DFT results

* AgCuAl<sub>3</sub>(11-20) slab in P3m1, 6.4-Å-thick slab: DFT-PBE ⟨d<sub>NN</sub>⟩ 2.561 Å, extent of the slab's atomic coordinates along the surface normal 4.735 Å, separation of the closest pair of atoms 2.478 Å
* β-GaSe in P6<sub>3</sub>/mmc, sheet, 1-layer slab: r²SCAN+D3(BJ) ⟨d<sub>NN</sub>⟩ 2.446 Å, height difference Δz between the highest and lowest atoms 4.756 Å, a 3.752 Å
* Lu<sub>2</sub>Pd<sub>2</sub>In, (100) film, film thickness ~8 Å, plane indexed on the ordered lattice, La replacing the outermost Lu atoms: DFT-PBEsol ⟨d<sub>NN</sub>⟩ 2.817 Å, height difference Δz between the highest and lowest atoms 6.599 Å, d<sub>NN</sub> between a substituted site and the rest of the film 2.901 Å
* NaLaO<sub>2</sub>(110) slab in I4<sub>1</sub>/amd, 8.5-Å-thick slab: DFT-PBE ⟨d<sub>NN</sub>⟩ 2.298 Å, extent of the slab's atomic coordinates along the surface normal 6.579 Å, separation of the closest pair of atoms 2.259 Å
* Bi<sub>2</sub>OS<sub>2</sub> in P4/nmm, sheet, 1-layer slab: PBE+D3(BJ) ⟨d<sub>NN</sub>⟩ 2.501 Å, height difference Δz between the highest and lowest atoms 11.03 Å, a 3.940 Å
* Mg<sub>2</sub>Cd<sub>2</sub>I<sub>5</sub>Cl<sub>3</sub>, sheet: DFT-PBEsol ⟨d<sub>NN</sub>⟩ 2.734 Å, height difference Δz between the highest and lowest atoms 3.561 Å, a 7.931 Å, unit-cell edge length b 13.99 Å, average nearest-neighbor distance around Cl (CN = 3) 2.622 Å, average nearest-neighbor distance around I (CN = 3) 2.921 Å
* In<sub>2</sub>SeS in P6<sub>3</sub>mc, sheet, 3 ML: PBE+D3(BJ) ⟨d<sub>NN</sub>⟩ 2.598 Å, height difference Δz between the highest and lowest atoms 21.75 Å, average layer spacing d<sub>avg</sub> 8.235 Å
* NbAs(110) slab in I4<sub>1</sub>md, 7.3-Å-thick slab: DFT-PBEsol ⟨d<sub>NN</sub>⟩ 2.534 Å, extent of the slab's atomic coordinates along the surface normal 6.336 Å, separation of the closest pair of atoms 2.462 Å
* Ti<sub>2</sub>Ag(001) slab in I4/mmm, 11.8-Å-thick slab: DFT (LDA) ⟨d<sub>NN</sub>⟩ 2.788 Å, extent of the slab's atomic coordinates along the surface normal 9.820 Å, separation of the closest pair of atoms 2.741 Å
* ScSb<sub>3</sub>SeTe<sub>5</sub> in Cm, sheet, 1-layer slab: PBE+D3(BJ) ⟨d<sub>NN</sub>⟩ 2.861 Å, height difference Δz between the highest and lowest atoms 7.533 Å, a 4.089 Å, unit-cell edge length b 14.19 Å
* CuAl, (110) film, about 10 Å thick, with Bi for the outermost Al: DFT-PBE ⟨d<sub>NN</sub>⟩ 2.591 Å, height difference Δz between the highest and lowest atoms 9.308 Å, d<sub>NN</sub> between a substituted site and the rest of the film 2.787 Å
* TaNbAl<sub>6</sub>(010) slab in C2/m, 5.8-Å-thick slab: DFT-PBE ⟨d<sub>NN</sub>⟩ 2.714 Å, extent of the slab's atomic coordinates along the surface normal 3.904 Å, separation of the closest pair of atoms 2.683 Å
* CoPd in R-3m, (10-10) surface, 6.2 Å film: DFT-PBE ⟨d<sub>NN</sub>⟩ 2.486 Å, extent of the slab's atomic coordinates along the surface normal 5.114 Å, separation of the closest pair of atoms 2.382 Å
* HfNbC2 in R-3m, (11-20) surface, 6.4 Å film: DFT-PBE ⟨d<sub>NN</sub>⟩ 2.114 Å, extent of the slab's atomic coordinates along the surface normal 4.734 Å, separation of the closest pair of atoms 2.057 Å
* Co<sub>3</sub>Pd<sub>2</sub>(001) slab in C2/m, 8.2-Å-thick slab: DFT-PBEsol ⟨d<sub>NN</sub>⟩ 2.442 Å, extent of the slab's atomic coordinates along the surface normal 7.268 Å, separation of the closest pair of atoms 2.391 Å
* TaN(10-10) slab in P6<sub>3</sub>/mmc, 7.7-Å-thick slab: DFT-PBEsol ⟨d<sub>NN</sub>⟩ 2.138 Å, extent of the slab's atomic coordinates along the surface normal 6.370 Å, separation of the closest pair of atoms 2.113 Å
* CoCu<sub>3</sub>Al<sub>2</sub>(11-20) slab in R-3m, 5.8-Å-thick slab: DFT-PBEsol ⟨d<sub>NN</sub>⟩ 2.327 Å, extent of the slab's atomic coordinates along the surface normal 4.074 Å, separation of the closest pair of atoms 2.300 Å
* In<sub>4</sub>GaPAs<sub>4</sub>(010) slab in Imm2, 6.3-Å-thick slab: DFT-PBEsol ⟨d<sub>NN</sub>⟩ 2.563 Å, extent of the slab's atomic coordinates along the surface normal 4.826 Å, separation of the closest pair of atoms 2.426 Å
* KNaI2 in R-3m, (11-20) surface, 7.1 Å film: DFT-PBEsol ⟨d<sub>NN</sub>⟩ 3.209 Å, extent of the slab's atomic coordinates along the surface normal 4.982 Å, separation of the closest pair of atoms 3.115 Å
* L12 MnNi3 in Pm-3m, (111) surface, 8.2 Å film: DFT-PBE ⟨d<sub>NN</sub>⟩ 2.485 Å, extent of the slab's atomic coordinates along the surface normal 6.315 Å, separation of the closest pair of atoms 2.478 Å
* tetragonal BiOCl in P4/nmm, sheet, 2 ML: PBE+D3(BJ) ⟨d<sub>NN</sub>⟩ 2.572 Å, height difference Δz between the highest and lowest atoms 12.77 Å, average layer spacing d<sub>avg</sub> 7.442 Å
* BN, (110) film, roughly 9 Å in thickness, outermost B sites occupied by In: DFT-PBE ⟨d<sub>NN</sub>⟩ 1.653 Å, height difference Δz between the highest and lowest atoms 9.410 Å, d<sub>NN</sub> between a substituted site and the rest of the film 2.265 Å
* Pd2GeSi in P21, (001) surface, 16.1 Å film: DFT-PBE (remark: doubtful: the cells may differ in a second way, such as a distortion that only some of them made, so their differences needn't come from the stated change) ⟨d<sub>NN</sub>⟩ 2.455 Å, extent of the slab's atomic coordinates along the surface normal 15.49 Å, separation of the closest pair of atoms 2.355 Å
* Ga<sub>2</sub>PSb(11-20) slab in P3m1, 4.1-Å-thick slab: DFT-PBE ⟨d<sub>NN</sub>⟩ 2.398 Å, extent of the slab's atomic coordinates along the surface normal 2.991 Å, separation of the closest pair of atoms 2.318 Å